First-principles data

Magnesium incorporated on the aluminum sublattice in ordered Ga0.5Al0.5Sb (P-4m2) (under the most favorable growth conditions for the defect) was studied in r²SCAN+rVV10 with HSE06 band edges, where its formation energy with Fermi level in mid gap equals 0.38 eV.
Within DFT-HSE06, aluminum incorporated on the hafnium sublattice complexed with lanthanum incorporated on the hafnium sublattice in hafnium oxide (HfO2) (Pca21) (remark: the host may rearrange around Al_Hf–La_Hf(+1)) is found to have a net spin moment (charge +1) of 1 μB.
Mn on Nb's site in sulvanite Cu3NbS4 (P-43m) was studied in r²SCAN with HSE06 band edges, where its emission width at 300 K (hole capture at charge -1) equals 0.23 eV.
The (100) surface plane of ordered GaAs0.75P0.25 (P-43m) (outermost layer half a layer of As, subsurface 2 Ga, from the bulk band edges) was studied in DFT-HSE06, where its electron affinity equals 3.8 eV.
Within r²SCAN+rVV10 with HSE06 band edges, iodine incorporated on the tellurium sublattice in wurtzite magnesium telluride (P63mc) (under the most favorable growth conditions for the defect) (remark: further charges may be stable) is found to have a formation energy with Fermi level in mid gap of 0.17 eV.
Within DFT-HSE06, a selenium monovacancy in aluminum selenide (Al2Se3) (Cc) (site at 0.36 0.41 0.12, multiplicity 4, Wyckoff letter a) (remark: further charges may be stable) is found to have a transition level above valence band (+2/0) of 0.92 eV and a transition level below conduction band (+2/0) of 1.98 eV.
Within DFT-r2SCAN, the (001) surface plane of Sn5O2(PO4)2 (P-1) (outermost layer O, subsurface O and P, from the bulk band edges) is found to have an electron affinity of 2.8 eV.
Within r²SCAN with HSE06 band edges, a copper monovacancy in AgCuAl2S4 (I-42m) (under the most favorable growth conditions for the defect) is found to have a formation energy with Fermi level at valence band top (charge 0) of 0.55 eV and a formation energy with Fermi level at valence band top (charge -1) of 0.80 eV.
Within DFT-r2SCAN, a neutral Ti vacancy in Ti8Mo2Ir (C2/m) (site 4i at 0.36 0 0.77, Ti-rich) is found to have a defect formation energy of 1.6 eV.
Within DFT-HSE06, a random alloy of Cu2Cd0.75Zn0.25GeSe4 (I-42m) is found to have a calculated band gap with spin-orbit coupling of 0.80 eV and a calculated gap bowing of -0.04 eV.
A lithium interstitial defect in Ti2O(PO4)2 (P-1) was studied in r²SCAN with HSE06 band edges (remark: further charges may be stable), where its zero phonon line (hole capture at charge 0) equals 3.49 eV, its relaxation energy (hole capture at charge 0) equals 0.93 eV, its mean phonon energy (hole capture at charge 0) equals 108 meV, its lower bound on the Huang Rhys factor (hole capture at charge 0) equals 8.6, its classical barrier to nonradiative capture (hole capture at charge 0) equals 1.77 eV and its emission peak if radiative (hole capture at charge 0) equals 2.56 eV.
Within DFT-HSE06, a random alloy of Ta1.25Ru0.75O5 (C2/c) is found to have a calculated band gap of 1.9 eV.
The (101) surface plane of Ca2Pt4P3 (I-4m2) (outermost layer half a layer of Ca, subsurface Pt, Ca and P and, on the other side, outermost layer half a layer of Ca, subsurface Pt) was studied in DFT-r2SCAN, where its mean surface energy equals 1.26 J/m² and its mean tensile surface stress averaged over directions equals 0.8 N/m.
An indium monovacancy in AgCdInS3 (Cm) was studied in r²SCAN+rVV10 with HSE06 band edges (remark: further charges may be stable), where its transition level above valence band (+1/-1) equals 0.52 eV and its transition level below conduction band (+1/-1) equals 0.73 eV.
Within PBE0, boron incorporated on the silicon sublattice complexed with hafnium incorporated on the silicon sublattice in β-silicon nitride (P63/m) is found to have a transition level above valence band (0/-1) of 1.28 eV.
Within DFT-r2SCAN, the (100) surface plane of PtAsP (P213) (outermost layer AsP, subsurface Pt) is found to have an outer atoms move out from slab middle (P) of -0.14 Å and an outer atoms move out from slab middle (As) of -0.01 Å.
Within DFT-r2SCAN, the (100) surface plane of ordered Ta0.5Nb0.5O2 (C2/m) (outermost layer O, subsurface Nb) is found to have a tensile surface stress averaged over directions of -0.3 N/m.
The (01-12) surface of Y2CS (R-3m) (ending in Y over CS, from the bulk band edges) was studied in DFT-r2SCAN (remark: The ionisation energy lies outside the usual range, so it may be wrong), where its electron affinity equals 1.6 eV.
Within DFT-r2SCAN, the (20-1) surface of La4PdO7 (C2/m) (ending in O over La) is found to have a tensile surface stress averaged over directions of 2.7 N/m.
Within r²SCAN with HSE06 band edges, nitrogen incorporated on the oxygen sublattice in Bi3SbO7 (P-1) (Wyckoff 2i, x = 0.09, y = 0.93, z = 0.27, growth conditions giving the defect its lowest formation energy) is found to have a formation energy with Fermi level at valence band top (charge +1) of 2.52 eV, a formation energy with Fermi level at valence band top (charge 0) of 3.27 eV and a formation energy with Fermi level at valence band top (charge -1) of 4.18 eV.
Within r²SCAN+rVV10 with HSE06 band edges, interstitial As in stibioclaudetite (SbAsO3) (P21/c) (in the growth that favours it most) (remark: further charges may be stable) is found to have a formation energy with Fermi level at valence band top (charge +3) of -2.34 eV, a formation energy with Fermi level at valence band top (charge +2) of -0.20 eV, a formation energy with Fermi level at valence band top (charge +1) of 1.25 eV, a formation energy with Fermi level at valence band top (charge 0) of 3.17 eV and a formation energy with Fermi level at valence band top (charge -1) of 6.02 eV.
Within DFT-r2SCAN, the (100) surface plane of ordered Sr0.5Ca0.5O (I41/amd) (outermost layer SrCaO2, subsurface SrCaO2) is found to have an outer atoms move out from slab middle (O) of -0.09 Å, an outer atoms move out from slab middle (Sr) of 0.04 Å and an outer atoms move out from slab middle (Ca) of -0.12 Å.
Within r²SCAN with HSE06 band edges, carbon incorporated on the oxygen sublattice in magnesium peroxide (MgO2) (Pa-3) (chemical potentials set by the host's decomposition products) is found to have a formation energy with Fermi level at valence band top (charge +2) of 4.81 eV, a formation energy with Fermi level at valence band top (charge +1) of 5.47 eV, a formation energy with Fermi level at valence band top (charge -1) of 7.95 eV and a formation energy with Fermi level at valence band top (charge -2) of 10.30 eV.
The (010) surface plane of MgSnAsP (Cc) (outermost layer SnAsP, subsurface Mg, from the bulk band edges) was studied in r²SCAN+rVV10, where its electron affinity equals 4.1 eV.